Simulation summary

Ba1 Ge2 Ir1 Ru1 (space group I-4m2, tetragonal) / PBEsol / density of states N(E) averaged over approximately E_F ± 0.4 eV: 0.399 states/eV per atom
Pd9Al2Bi (space group P4/mmm), neutral Al vacancy, 48-atom cell / PBEsol / density of states N(E) averaged over approximately E_F ± 0.4 eV: 0.633 states/eV per atom
Al2 Ga3 N4 P1 (space group Cm, monoclinic), Pb incorporated on the Ga sublattice (PbGa) (next to 4 N), 1 in 9 / r2SCAN / density of states N(E) averaged over approximately E_F ± 0.4 eV: 0.119 states/eV per atom
Hf3GeN2 (space group P63/mmc), neutral Hf interstitial, 48-atom cell / optB88-vdW / density of states N(E) averaged over approximately E_F ± 0.4 eV: 0.338 states/eV per atom
Cu1 O4 S1 (space group P-42c, tetragonal), Cl incorporated on the O sublattice (ClO), 1 in 16 / mBEEF / density of states N(E) averaged over approximately E_F ± 0.4 eV: 0.135 states/eV per atom / spin polarization ratio near the Fermi energy: -94.72 % / total magnetic moment per cell: 3 μ_B / largest on-site spin moment: 0.646 μ_B
Al2 Pd1 (space group Fm-3m, cubic), Ca incorporated on the Pd sublattice (CaPd), 5% Ca / r2SCAN / density of states N(E) averaged over approximately E_F ± 0.4 eV: 0.333 states/eV per atom
4Hb-TaS2 (space group P63/mmc), Al substituting for Ta (site 1 of 2), 1 in 12 / rVV10 / density of states N(E) averaged over approximately E_F ± 0.4 eV: 0.512 states/eV per atom
ordered YTe0.5Se0.5 (space group R3m, rhombohedral), neutral Y monovacancy (VY) (site 2 of 2), 28-atom cell / r2SCAN+SOC / density of states N(E) averaged over approximately E_F ± 0.4 eV: 0.334 states/eV per atom
Cr1 Fe1 Pt6 (space group P4/mmm, tetragonal), Zn incorporated on the Fe sublattice (ZnFe), 1 in 4 / PBEsol / density of states N(E) averaged over approximately E_F ± 0.4 eV: 1.116 states/eV per atom / spin polarization ratio near the Fermi energy: 17.75 % / total magnetic moment per cell: 23.32 μ_B / largest on-site spin moment: 3.239 μ_B
Hf2TiMo3N6 (space group P1), neutral Ti-on-Mo antisite (site 2 of 3), 36-atom cell / r2SCAN / density of states N(E) averaged over approximately E_F ± 0.4 eV: 0.306 states/eV per atom
L12 Pt3Sn, Mo incorporated on the Sn sublattice (MoSn), 1 in 8 / optB88-vdW / density of states N(E) averaged over approximately E_F ± 0.4 eV: 0.508 states/eV per atom / spin polarization ratio near the Fermi energy: 12.85 % / total magnetic moment per cell: 1.273 μ_B / largest on-site spin moment: 0.788 μ_B
Al5 Ba4 Ga1 Sr1 (space group P-6m2, hexagonal), neutral Al antisite on the Ba site (AlBa) (14-fold site), 44-atom cell / HISS / density of states N(E) averaged over approximately E_F ± 0.4 eV: 0.489 states/eV per atom
Au12AgZn3 (space group P4/mmm), neutral Au vacancy (site 3 of 5), 32-atom cell / LDA / density of states N(E) averaged over approximately E_F ± 0.4 eV: 0.286 states/eV per atom
Ag7 Al1 (space group P-1, triclinic), neutral Ag monovacancy (VAg) (site 4 of 4), 24-atom cell / LDA / density of states N(E) averaged over approximately E_F ± 0.4 eV: 0.286 states/eV per atom
6R-TaSe2, Sr incorporated on the Ta sublattice (SrTa) (site 1 of 2), 1 in 8 / rVV10 / density of states N(E) averaged over approximately E_F ± 0.4 eV: 0.514 states/eV per atom
Mn1 Ni2 Pt1 (space group I-4m2, tetragonal), Cr incorporated on the Mn sublattice (CrMn), 1 in 8 / r2SCAN (remark: doubtful) / density of states N(E) averaged over approximately E_F ± 0.4 eV: 0.867 states/eV per atom / spin polarization ratio near the Fermi energy: -54.96 % / total magnetic moment per cell: 12.65 μ_B / largest on-site spin moment: 3.866 μ_B
MnCo4Ge6 (space group I-42m), Sn substituting for Ge (4-fold site), 1 in 18 / PBEsol / density of states N(E) averaged over approximately E_F ± 0.4 eV: 0.433 states/eV per atom / spin polarization ratio near the Fermi energy: -18.25 % / total magnetic moment per cell: 13.75 μ_B / largest on-site spin moment: 4.012 μ_B
Hf4AlC2Te (space group P-6m2), neutral Hf vacancy (site 1 of 2), 32-atom cell / BLYP / density of states N(E) averaged over approximately E_F ± 0.4 eV: 0.329 states/eV per atom
B2 PdAl (space group Pm-3m, cubic) / r2SCAN / density of states N(E) averaged over approximately E_F ± 0.4 eV: 0.301 states/eV per atom
Ga2 Hf6 Ru1 (space group P-62m, hexagonal) / HSE12s / density of states N(E) averaged over approximately E_F ± 0.4 eV: 0.781 states/eV per atom
B1 Co1 (space group Cmcm, orthorhombic) / PBEsol / density of states N(E) averaged over approximately E_F ± 0.4 eV: 0.454 states/eV per atom / Voigt–Reuss–Hill shear modulus: 157.5 GPa / isotropic Young's modulus in the Voigt–Reuss–Hill (VRH) scheme: 406.3 GPa / Poisson's ratio (Voigt–Reuss–Hill average): 0.290 / longitudinal wave speed c_L in a polycrystal: 8.346 km s⁻¹ / polycrystalline shear wave velocity: 4.542 km s⁻¹
Ti3TaAl4 (space group C2/m), Ga substituting for Al (site 1 of 2), 1 in 16 / HSE06 / density of states N(E) averaged over approximately E_F ± 0.4 eV: 0.497 states/eV per atom
In1 Pd1 Pt1 Zr1 (space group F-43m, cubic), Sn incorporated on the In sublattice (SnIn), 1 in 8 / HSE06 / density of states N(E) averaged over approximately E_F ± 0.4 eV: 0.447 states/eV per atom
Cu8 La3 Zn1 (space group P3m1, trigonal), neutral La monovacancy (VLa) (next to 12 Cu, 1 La and 3 Zn), 36-atom cell / PBEsol / density of states N(E) averaged over approximately E_F ± 0.4 eV: 0.562 states/eV per atom
Au4 Pd1 Y1 (space group R3m, rhombohedral), Cd incorporated on the Au sublattice (CdAu) (6-fold site), 25% Cd / LDA / density of states N(E) averaged over approximately E_F ± 0.4 eV: 0.414 states/eV per atom
MnNiSe3 (space group R-3) / optB88-vdW (remark: not the ground state) / density of states N(E) averaged over approximately E_F ± 0.4 eV: 0.785 states/eV per atom / spin polarization ratio near the Fermi energy: -27.51 % / largest on-site spin moment: 2.224 μ_B
Rh8Al (space group I4/mmm) / PBEsol / density of states N(E) averaged over approximately E_F ± 0.4 eV: 1.361 states/eV per atom
C1 S2 Ta2, vanadium incorporated on the Ta sublattice in a sheet, 1 in 14 / r2SCAN / density of states N(E) averaged over approximately E_F ± 0.4 eV: 0.261 states/eV per atom
Co3 Cu1 Ni3 (space group R3m, rhombohedral) / PBEsol / density of states N(E) averaged over approximately E_F ± 0.4 eV: 1.098 states/eV per atom / spin polarization ratio near the Fermi energy: -59.20 % / largest on-site spin moment: 1.716 μ_B
Mo1 N1 (space group P63/mmc, hexagonal), Cl incorporated on the N sublattice (ClN), 6.25% Cl / r2SCAN+rVV10 / density of states N(E) averaged over approximately E_F ± 0.4 eV: 0.460 states/eV per atom
In2PSb (space group P-1), As substituting for P (6-fold site), 1 in 9 / r2SCAN / density of states N(E) averaged over approximately E_F ± 0.4 eV: 0.285 states/eV per atom
Al3 Ni1 Pt1 Rh1 (space group P4mm, tetragonal), Ga incorporated on the Al sublattice (GaAl) (next to 6 Al, 4 Pt and 4 Rh), 1 in 12 / PBEsol / density of states N(E) averaged over approximately E_F ± 0.4 eV: 0.381 states/eV per atom